| compound | symmetry | case | method | remark | result |
|---|---|---|---|---|---|
| CoNb3S6 | P6322 | Zr substituting for Nb (site 1 of 2), 1 in 12 | r2SCAN meta-GGA | doubtful: a missing or small moment may come from starting with too little spin, or none | unit-cell edge length a 5.787 Å; unit cell dimension c 11.67 Å |
| NiCo2Ge2 | Pmma | As substituting for Ge (9-fold site), 1 in 12 | r2SCAN meta-GGA | - | unit-cell edge length a 4.919 Å; length of lattice vector b 3.779 Å; unit cell dimension c 6.588 Å; average of the 9 shortest interatomic distances from the doping site 2.470 Å; ΔV_atom/V_atom 0.090 % |